First-principles data

| Formula | Case | Method | Remark | Result |
|---|---|---|---|---|
| a-HfO2 (6.7 OH/nm²) | reaction [C6H6N]* + LaCp3 → C5H5* + [C6H6N]La(C5H5)2 (LaCp3 = tris(cyclopentadienyl)lanthanum) at a full inhibitor layer of aniline (bound by aniline + OH* → C6H6N* + H2O; 4.2 per nm²), 1.19 nm² supercell, gas pressure 10 Pa | transition-state theory on HSE06-D3(BJ)//r2SCAN+rVV10 | not checked against measurements; from a constrained structure, not a true saddle; one patch of a glass that a learned potential made; the constraint may raise the top; with estimated vibrations | log10 of the net turnover frequency in s⁻¹ at 150 °C, neglecting competing reactions -19.9; log10 of the net turnover frequency in s⁻¹ at 250 °C, neglecting competing reactions -16.5; log10 of the net turnover frequency in s⁻¹ at 350 °C, neglecting competing reactions -14.1 |
| (101) face of α-cristobalite (SiO2) bearing 4.9 OCH3 groups per square nanometer | reaction OMe* + RuO4 → RuO4(OMe)* (bound by one of its O in the place of that OMe), 1.63 nm² supercell, gas pressure 10 Pa | transition-state theory on HSE06-D3(BJ)//r2SCAN+rVV10 | r2SCAN+rVV10 missed its lab check on sticking probabilities; with estimated vibrations | log10(k/s⁻¹) from the adsorbed state at 250 °C -2.3 |
| bare TiN(100) | tricarbonyl(trimethylenemethane)ruthenium adsorbed on a full inhibitor layer of trimethoxy(phenyl)silane (bound by SiPh(OMe)3 → SiC8H11O2* + CH3O*; 1.1 per nm²), 1.78 nm² cell | transition-state theory on r2SCAN+rVV10 | not checked against measurements; the adsorbed precursor has a lower state, perhaps behind a barrier; with estimated vibrations | Arrhenius activation energy Ea,des for desorption of the intact molecule, T = 250 °C 0.87 eV; log10 of the prefactor of molecular desorption in s⁻¹ at 250 °C 19.7; common logarithm of k_des in s⁻¹ for the molecularly adsorbed species leaving intact at 150 °C 9.3; common logarithm of k_des in s⁻¹ for the molecularly adsorbed species leaving intact at 250 °C 11.3; common logarithm of k_des in s⁻¹ for the molecularly adsorbed species leaving intact at 350 °C 12.6 |
| clean (110) facet of W | Hf(NO3)4 adsorbed on a full inhibitor layer of aniline (bound by aniline → C6H6N* + ½ H2; 2.7 per nm²), 1.48 nm² supercell, gas pressure 10 Pa | transition-state theory on rev-vdW-DF2//r2SCAN+rVV10 | not checked against measurements; the adsorbed precursor is ionized, so this holds only at about one per cell; with estimated vibrations | log₁₀ of the equilibrium fractional surface coverage of the undissociated molecule at 250 °C, reactions excluded -3.9 |